amorphous silicon oxycarbide with 9% C and no H (modelled as Si42C10O64), reaction Si-C + HCl → Si-Cl + H-C of one molecule with one Si-C bond, at one 1.89 Å bond picked as typical, with the attacked Si bonded to 2 O and 2 C, and the leaving C to 4 Si at angles of 84°, 103° and 112° to the bond / transition-state theory on r2SCAN+rVV10 (remark: not checked against measurements; the glass is a bond-switching model; other bonds change too; may be several orders of magnitude too high; rough, as the saddle's unstable mode wasn't resolved; no tunnelling or back reaction) / log10 of the rate constant in s⁻¹ from the pre-reaction complex at 25 °C -33.0 / common logarithm of the rate per bond in s⁻¹ at sorption equilibrium with 1 bar of gas at 25 °C -67.5
the reaction Si3H8* → SiH3SiH2* + SiH3* on Si-terminated NbSi2(10-12) precovered with 7.8 CH3O per nm², 1.53 nm² cell / rev-vdW-DF2 (remark: this method missed its lab check on clean surfaces' barriers; the surface itself rearranges; only an estimate, as no saddle converged; it binds differently on the clean surface; the clean surface's value is doubtful) / transition-state destabilization relative to the clean surface, both energies referenced to the gas (positive = less stable) 3.80 eV
Sn_Ga defect near the interface between amorphous Al2O3 and the amorphous InGaZnO4 beneath it, 4-coordinated site (all O) in amorphous InGaZnO4, 2.5 Å away from interface 2 / HSE06 (remark: one site in one model; shallow levels aren't counted) / equilibrium charge state over the entire bandgap of amorphous InGaZnO4 1 e
P21/c monoclinic phase of ZrO2 with Lu dopants at 6.25% of cation sites and charge-neutralizing O vacancies at 1.56% of sites, in-plane lattice fixed to the polar phase's (111) plane at +2% biaxial strain, most stable orientation of this phase, one Zr30Lu2O63 special quasirandom structure / PBEsol (remark: not checked against measurements) / ΔE relative to the polar Pca2_1 film -14.7 meV per formula unit
beta-gallia, fluorine–beryllium complex (F_O–Be_Ga), charge +1, spin 1/2, on the Ga site with 4 O at a mean 1.84 Å and the O site with 3 Ga at a mean 1.91 Å, about C1 symmetry, nucleus: Ga with 6 O at 1.91 to 2.13 Å, 2.13 Å from the atom with the most spin / DD-PBE0 on HSE06 geometries (remark: the isotropic part lacks core polarization) / Fermi contact term for ⁶⁹Ga -32.4 MHz / ⁶⁹Ga anisotropic hyperfine parameter b (A∥ = a + 2b) -0.37 MHz
amorphous ternary oxide containing indium and gallium in a mole ratio of 1 to 2, O atom (bonded to 1 In and 2 Ga; 3.05 Å from the defect) at an O vacancy holding two H (charge +2; as one H on metal and a hydroxyl; the missing O was bonded to 1 In and 2 Ga; nearest metals Ga at 1.9 Å, In at 2.2 Å, Ga at 2.5 Å, Ga at 2.8 Å and Ga at 3.6 Å) / r2SCAN (remark: not checked against measurements; a learned potential made the glass; without the cell's charged background, about 0.2 eV higher per unit of positive charge; with the core hole its sign may differ) / initial-state contribution to the O 1s binding energy shift from the average over O atoms in the defect-free film 0.29 eV / O 1s binding energy shift without final-state effects, relative to the same atom in the absence of the defect -0.14 eV
elemental lead (Fm-3m, no. 225), cleavage along the (100) plane, cleaved between atomic layers spaced 2.50 Å apart / PBEsol on rescaled r2SCAN geometries (remark: not checked against measurements) / relaxed cleavage energy (sum over both faces, 1×1 cell) 0.906 J/m² / unrelaxed work of separation (both surfaces combined) 0.952 J/m² / maximum traction under rigid separation (estimated at the r2SCAN peak-traction opening) 5.52 GPa
gaseous Ga(CH3)(OH)2 / ωB97X-D3(BJ) / electric dipole magnitude 2.34 D
hexagonal hafnium diboride (P6/mmm), zinc-on-boron substitution / RPBE on r2SCAN geometries (remark: not checked against measurements; may not be converged with the cell's size) / Zn impurity formation energy, referenced to bulk Zn and bulk B 3.17 eV
SiH4 on Si-terminated NiSi2(111) with a preadsorbed PF3 density of 1.7 × 10¹⁴ cm⁻², surface cell area 1.15 nm² / optB88-vdW//rev-vdW-DF2 (remark: the same calculation in rev-vdW-DF2 missed its lab check on clean surfaces) / adsorption energy, with more negative values meaning stronger binding -0.31 eV / coverage-induced change in adsorption energy from the clean surface (positive if weaker) -0.05 eV
free-standing (101) slab of tetragonal (P42/nmc) HfO2 with 5 cation layers, (a, b, c) = (3.6, 3.6, 5.2) Å for indexing, 2:1 F-for-O exchange on both faces, 4 O replaced per face per 45 Å² cell / r2SCAN+rVV10 (remark: not checked against measurements; it may have no barrier to the lower form; only metastable) / interlayer relaxation between cation layers 1 and 2 relative to the bulk (numbered from the surface, averaged over both faces) 5.2 % / interlayer relaxation between cation layers 2 and 3 relative to the bulk (numbered from the surface, averaged over both faces) 1.3 %
bare (0001)-oriented cobalt surface, ordered monolayer of the carboxylic acid C13H10O2 (R-COOH → RCOO* + ½ H2, R = biphenyl-4-yl), grafting density 3.81 molecules/nm², 2 per simulation cell / BEEF-vdW on rev-vdW-DF2 geometries (remark: not checked against measurements) / SAM formation energy per molecule vs the unfunctionalized surface and gas-phase precursor (negative if exothermic) -1.35 eV / surface work function prior to functionalisation 5.14 eV